{"formula": "W at the Σ13 (31-40)[0001] symmetric tilt grain boundary in hcp Ru", "case": "one solute atom per 0.83 nm²", "xc": "r2SCAN", "remark": "this method missed its lab check", "solute binding energy at the most stable site relative to a substitutional site in bulk Ru, negative if bound [eV]": -0.34}